Calculated properties

Formula; Symmetry; Functional; Calculated excess of the smallest direct bandgap over the fundamental bandgap at the DD-RSH-CAM level [eV]
Bi1 Cd1 O3; R3; DD-RSH-CAM with spin-orbit coupling; 0.65
As2 Mo1 O7; P21/c; DD-RSH-CAM with spin-orbit coupling; 0.29
Bi2 O1 Sr4; I4mm; DD-RSH-CAM with spin-orbit coupling; 0.15
Be1 Cd1 Ge2 P4; I-4; DD-RSH-CAM with spin-orbit coupling; 0.27
Cd5Te4Se; P3m1; DD-RSH-CAM with spin-orbit coupling; 0.00